Calculated properties

* ordered W₀.₅Mo₀.₅Se₀.₅STe₀.₅, sheet, -0.8% uniaxial strain along the shortest lattice vector: GGA-PBE (remark: doubtful) CBM depth below vacuum 4.37 eV
* ordered In₀.₅Ga₀.₅S₀.₅Se₀.₅, sheet, uniaxial Δa/a0 = +2% at fixed transverse dimensions, with a the shortest lattice vector: PBEsol+D3(BJ) (remark: doubtful) CBM depth below vacuum 4.41 eV
* MoO₂, sheet, biaxially strained in plane by +1%: HSE CBM depth below vacuum 5.91 eV
* Sb₂Te₃, sheet, +0.8% uniaxial strain along the shortest lattice vector: GGA-PBEsol CBM depth below vacuum 4.32 eV
* BiGe₂SbS₅, sheet, biaxially strained in plane by +1.5%: GGA-PBEsol (remark: doubtful) CBM depth below vacuum 5.23 eV
* ordered SnCdPI₀.₅Br₀.₅, sheet: GGA-PBEsol (remark: doubtful) CBM depth below vacuum 4.39 eV
* GaTe, sheet: rev-vdW-DF2 CBM depth below vacuum 3.99 eV
* GeP, sheet, biaxially strained in plane by +2.25%: HSE CBM depth below vacuum 3.76 eV